Q: What does MS-PBEl give for a neutral magnesium-on-rhodium antisite defect (Mg_Rh) (14-fold site) in orthorhombic MgRh₃B (space group #38) (30-site supercell)?
A: The DOS near E_F (about ±0.4 eV) is 0.585 states/eV per atom.

Q: What does r2SCAN+rVV10 give for rhombohedral Ta₂Co₃Au₂ (space group #166) (remark: doubtful: a missing or small moment may come from starting with too little spin, or none)?
A: The DOS near E_F (about ±0.4 eV) is 0.728 states/eV per atom.

Task: estimate the DFT (PBEsol) result for orthorhombic La₃Y₅ScGa₆ (space group #22).
Answer: DOS near E_F (about ±0.4 eV) 1.007 states/eV per atom and formation energy referenced to the I4/mmm phases of LaSc₂Ga₂ and LaY₂Ga₂ 5.385 meV atom⁻¹

Q: What does MS1 give for sulfur on the carbon site (S_C) in orthorhombic LuB₂C (space group #55) (substituted fraction x = 1/8)?
A: The DOS near E_F (about ±0.4 eV) is 0.184 states/eV per atom.

Task: estimate the HSE06 hybrid DFT result for Y substituting for La (next to 2 As, 1 Sb and 3 Te) in La6Sb2AsTe3 (space group P-1) (1 in 18).
Answer: DOS near E_F (about ±0.4 eV) 0.340 states/eV per atom

Q: What does DFT (PBEsol) give for a neutral antimony-on-tellurium antisite defect (Sb_Te) in tetragonal USbTe (space group #129) (24-site supercell)?
A: The DOS near E_F (about ±0.4 eV) is 2.152 states/eV per atom, the near-E_F spin polarization is 85.17 %, the total magnetic moment per cell is 19.41 Bohr magnetons and the maximum spin magnetic moment on a single atom is 2.267 Bohr magnetons.

Q: What does rVV10 give for a neutral vacancy on the sulfur sublattice (V_S) (site 4 of 4) in monoclinic NbWS₂Se₂ (space group #8) (24-site supercell)?
A: The DOS near E_F (about ±0.4 eV) is 0.538 states/eV per atom.

Task: estimate the MS-B86bl result for an isolated sheet of Pt₃TaTeSe₇.
Answer: DOS near E_F (about ±0.4 eV) 0.398 states/eV per atom

Q: What does r2SCAN meta-GGA give for Ga4BiSb3 (space group P-43m)?
A: The DOS near E_F (about ±0.4 eV) is 0.037 states/eV per atom and the formation energy referenced to the F4̄3m phases of GaSb and GaBi is 5.355 meV atom⁻¹.

Q: What does r2SCAN meta-GGA give for a neutral vacancy on the zirconium sublattice (V_Zr) in cubic ZrIrCuAl (space group #216) (32-site supercell)?
A: The DOS near E_F (about ±0.4 eV) is 0.582 states/eV per atom.

Task: estimate the DFT (PBEsol) result for Ru substituting for Rh (site 2 of 3) in La2Rh4NiAs3 (space group C222) (1 in 12) (remark: doubtful: it relaxed to a cell whose proportions differ from the given one's by over 8%).
Answer: DOS near E_F (about ±0.4 eV) 0.756 states/eV per atom, near-E_F spin polarization -6.19 %, total magnetic moment per cell 1.168 Bohr magnetons and maximum spin magnetic moment on a single atom 0.273 Bohr magnetons

Task: estimate the r2SCAN meta-GGA result for tin on the arsenic site (Sn_As) in triclinic La₆As₂P₃Se (space group #2) (substituted fraction x = 1/6) (remark: doubtful: the average over energy may be far from the value at the Fermi level itself, and can even change the other way).
Answer: DOS near E_F (about ±0.4 eV) 0.208 states/eV per atom

Task: estimate the OFR2 result for cubic SrMo₃₁ (space group #225).
Answer: DOS near E_F (about ±0.4 eV) 0.616 states/eV per atom

Q: What does HSE06 hybrid DFT give for Ta substituting for V (site 2 of 3) in V3SnO8 (space group P2) (1 in 6)?
A: The DOS near E_F (about ±0.4 eV) is 0.003 states/eV per atom, the total magnetic moment per cell is 6 Bohr magnetons and the maximum spin magnetic moment on a single atom is 1.578 Bohr magnetons.

Task: estimate the r2SCAN meta-GGA result for Hf substituting for Nb (next to 2 Cu and 12 Nb) in Nb3Cu2 (space group I4/mmm) (1 in 15).
Answer: DOS near E_F (about ±0.4 eV) 0.608 states/eV per atom

Q: What does rev-vdW-DF2 give for Ir substituting for Ag (site 2 of 2) in 4H-Ag (space group P63/mmc) (1 in 36) (remark: doubtful: the k-mesh, or the interpolation on it, may be too coarse)?
A: The DOS near E_F (about ±0.4 eV) is 0.323 states/eV per atom.

Q: What does HSE12s give for NbWIr3Co3 (space group Amm2)?
A: The DOS near E_F (about ±0.4 eV) is 0.322 states/eV per atom, the near-E_F spin polarization is 28.17 % and the maximum spin magnetic moment on a single atom is 2.284 Bohr magnetons.

Task: estimate the HSE06 hybrid DFT result for a neutral S-on-Se antisite in V5Se2S2 (space group C2/m) (27-atom cell).
Answer: DOS near E_F (about ±0.4 eV) 0.445 states/eV per atom

Task: estimate the vdW-DF-cx result for a neutral vacancy on the manganese sublattice (V_Mn) in tetragonal Nb₂CrMn (space group #123) (32-site supercell).
Answer: DOS near E_F (about ±0.4 eV) 0.842 states/eV per atom

Task: estimate the HSE06 hybrid DFT result for lead on the aluminum site (Pb_Al) in hexagonal Ti₄AlCN₂ (space group #194) (Pb doping level: 25%).
Answer: DOS near E_F (about ±0.4 eV) 0.287 states/eV per atom

Q: What does optB88-vdW give for a neutral sulfur-on-tungsten antisite defect (S_W) (site 1 of 2) in triclinic TaW₂MoS₈ (space group #1) (24-site supercell)?
A: The DOS near E_F (about ±0.4 eV) is 0.181 states/eV per atom.

Q: What does DFT (PBEsol) give for monoclinic Pt₂Cu₃Al₄ (space group #10)?
A: The DOS near E_F (about ±0.4 eV) is 0.353 states/eV per atom.

Task: estimate the OFR2 result for SnSi5 (space group Cmc21).
Answer: DOS near E_F (about ±0.4 eV) 0.059 states/eV per atom

Q: What does HSE06 hybrid DFT give for a neutral vacancy on the nitrogen sublattice (V_N) in tetragonal HfZrCN (space group #119) (32-site supercell)?
A: The DOS near E_F (about ±0.4 eV) is 0.208 states/eV per atom.